Calculated properties

- clean Ru(0001) surface, tetrakis(dimethylamido)hafnium adsorbed on a full inhibitor layer of benzotriazole (bound by benzotriazole → C6H5N3*; 1.9 per nm²), less one molecule per cell,, 1.57 nm² cell, gas at 10 Pa: transition-state theory on optB88-vdW//r2SCAN+rVV10 (remark: not checked against measurements; with estimated vibrations) log10 of the equilibrium fractional coverage by the intact molecule, ignoring reactions (250 °C) 0.0
- InGaZnO4 quenched into the amorphous state at 3 K ps⁻¹, O atom (bonded to 1 In, 1 Ga and 1 Zn; 3.65 Å from the defect) at an O vacancy (charge 0; the missing O was bonded to 1 In, 1 Ga and 1 Zn; nearest metals Ga at 1.5 Å, Zn at 1.8 Å, In at 1.8 Å, In at 3.4 Å and Zn at 3.4 Å): r²SCAN (remark: such values missed their lab check; a learned potential made the glass) quadrupole coupling C_Q of ¹⁷O 3.33 MHz, field-gradient asymmetry η 0.69